Calculated properties

At the r²SCAN level, Sr4RuO6 in R-3c shows a total magnetic moment per atom of 0.00 Bohr magnetons per atom.

According to r²SCAN, CaAlSn₅ in R3̄m has a total magnetic moment per atom of 0.00 Bohr magnetons per atom.